First-principles data

compound & system & functional & remark & segregation energy from a substitutional site in bulk NiAl (negative if bound) [eV] \\
\hline
Si_Al substitution at the CSL Σ9 (221)[11̄0] symmetric tilt boundary in NiAl (CsCl structure) & solute on the roomiest Al site, 0.74 nm² of boundary per solute atom & DFT (r2SCAN) & not checked against measurements & -0.12 \\